Calculated properties

With HSE06 at r²SCAN's lattice, we obtain for substitutional As on the Si site complexed with substitutional Mg on the Si site in 4H-SiC (4H, q = -1, C1 defect symmetry) (remark: the structure may be metastable in r2SCAN) an average distance between the defect Mg atom and 4 neighboring C atoms of 2.082 Å.